Simulation summary

At the DD-PBE0 on HSE06 geometries level, an Al–Be defect pair (AlSi–BeSi) in 4H-SiC (4H polytype, charge -1, spin 1, on the hexagonal site of Si and the hexagonal site of Si, about C1 symmetry, nucleus: Be with 3 C at 1.78 to 1.90 Å, part of the defect, 2.19 Å from the atom with the most spin) (remark: the ground state is unsure; the sign means little, as η is near 1) shows a beryllium-9 nuclear quadrupole coupling constant (NQCC) of -1.22 MHz.
According to PBEsol on HSE06 geometries, a Be–vacancy defect pair (BeB–VN) in h-BN (at the measured lattice, charge +1, spin 1/2, about Cs symmetry, nucleus: Be with 3 N at 1.56 to 1.92 Å, part of the defect, 3.0 Å from the atom with the most spin) (remark: this charge is never the stable one; the sign means little, as η is near 1) has a beryllium-9 nuclear quadrupole coupling constant (NQCC) of -2.24 MHz.